Calculations on an isolated sheet of As2SeTe2 (lattice parameters set to Sb2SeTe2 values) with DFT (PBE) yield a valence band maximum below the vacuum level of 5.09 eV.

Calculations on an isolated sheet of Ga2TeSe with DFT (PBEsol) (remark: doubtful) yield a valence band maximum below the vacuum level of 5.11 eV.

With r²SCAN+D3(BJ), we obtain for a sheet of BiSbSeTe2 (remark: doubtful) a valence band maximum below the vacuum level of 5.39 eV.

Calculations on an isolated sheet of W3S4Se2 (uniaxial strain of -1.5% parallel to the shortest primitive vector) with DFT (PBEsol) (remark: doubtful) yield a valence band maximum below the vacuum level of 5.23 eV.

With DFT (PBE), we obtain for an isolated sheet of ZrSn3S8 (-1.5% in-plane uniaxial strain perpendicular to the shortest lattice vector) a valence band maximum below the vacuum level of 6.67 eV.

With DFT (r2SCAN), we obtain for a sheet of PbBi2Se4 a valence band maximum below the vacuum level of 6.22 eV.

With HSE06@PBE, we obtain for an isolated sheet of indium(II) sulfide (-1.5% in-plane uniaxial strain perpendicular to the shortest lattice vector) a valence band maximum below the vacuum level of 6.94 eV.

Calculations on an isolated sheet of germanium(II) sulfide (uniaxial strain of -0.75% parallel to the shortest primitive vector) with revPBE+SOC yield a valence band maximum below the vacuum level of 5.05 eV.

Calculations on a sheet of HAlO2 (+2.4% uniaxial strain in its plane, at right angles to a shortest lattice vector) with DFT (PBEsol) yield a valence band maximum below the vacuum level of 5.80 eV.

With DFT (PBE), we obtain for a sheet of VSeTe a valence band maximum below the vacuum level of 5.23 eV.

Calculations on an isolated sheet of Sc2Pb2S5 with DFT (LDA) yield a valence band maximum below the vacuum level of 6.29 eV.

Calculations on an isolated sheet of Hf4TiSe10 (+1% equibiaxial in-plane strain) with DFT (r2SCAN) yield a valence band maximum below the vacuum level of 5.92 eV.

Calculations on an isolated sheet of In6Se5S with PBE+D4 (remark: doubtful) yield a valence band maximum below the vacuum level of 5.99 eV.

Calculations on an isolated sheet of InGaSSe (+0.5% equibiaxial in-plane strain) with DFT (PBEsol) (remark: doubtful) yield a valence band maximum below the vacuum level of 6.05 eV.

Calculations on an isolated sheet of Ga3P2N with DFT (PBE) yield a valence band maximum below the vacuum level of 4.88 eV.

Calculations on a sheet of GeInSbTe4 with DFT (PBE) (remark: doubtful) yield a valence band maximum below the vacuum level of 5.15 eV.

With DFT (PBE), we obtain for an isolated sheet of gallium monotelluride a valence band maximum below the vacuum level of 5.31 eV.

Calculations on a sheet of WMoTe4 (+1% biaxial strain in its plane) with DFT (PBEsol) yield a valence band maximum below the vacuum level of 4.84 eV.

With WC, we obtain for an isolated sheet of nickel(IV) oxide (+3% equibiaxial in-plane strain) a valence band maximum below the vacuum level of 7.98 eV.

Calculations on a sheet of SnSe2 (+1.5% biaxial strain in its plane) with DFT (r2SCAN) yield a valence band maximum below the vacuum level of 6.50 eV.

Calculations on an isolated sheet of WSeTe with DFT (r2SCAN) (remark: doubtful) yield a valence band maximum below the vacuum level of 5.50 eV.

Calculations on an isolated sheet of AgP2BiSe6 (-1.5% equibiaxial in-plane strain) with HSE06@PBE (remark: doubtful) yield a valence band maximum below the vacuum level of 6.29 eV.

Calculations on an isolated sheet of vanadium oxymonochloride (-2% equibiaxial in-plane strain) with r²SCAN+rVV10 yield a valence band maximum below the vacuum level of 5.67 eV.

Calculations on an isolated sheet of Bi2SeTe2 (+1% in-plane uniaxial strain perpendicular to the shortest lattice vector) with DFT (r2SCAN) (remark: doubtful) yield a valence band maximum below the vacuum level of 6.20 eV.

Calculations on an isolated sheet of In2SeS with hybrid DFT (HSE06) (remark: doubtful) yield a valence band maximum below the vacuum level of 6.81 eV.

Calculations on an isolated sheet of Ga2SeS with DFT (r2SCAN) (remark: doubtful) yield a valence band maximum below the vacuum level of 6.17 eV.

Calculations on an isolated sheet of SnGeS2 (-0.75% in-plane uniaxial strain perpendicular to the shortest lattice vector) with rev-vdW-DF2 yield a valence band maximum below the vacuum level of 5.01 eV.

With DFT (PBE), we obtain for an isolated sheet of HfSn3Se6S2 (+1.5% equibiaxial in-plane strain) a valence band maximum below the vacuum level of 6.08 eV.

With DFT (r2SCAN), we obtain for an isolated sheet of molybdic anhydride (+1% in-plane uniaxial strain perpendicular to the shortest lattice vector) a valence band maximum below the vacuum level of 8.99 eV.

With LAK, we obtain for an isolated sheet of ZrSSe (remark: doubtful) a valence band maximum below the vacuum level of 6.44 eV.

With DFT (PBE), we obtain for an isolated sheet of indium(II) telluride (lattice parameters set to InSe values) a valence band maximum below the vacuum level of 4.99 eV.

With optB88-vdW, we obtain for an isolated sheet of ZrHfS2Se2 (lattice parameters set to ZrPtS2Se2 values) a valence band maximum below the vacuum level of 5.81 eV.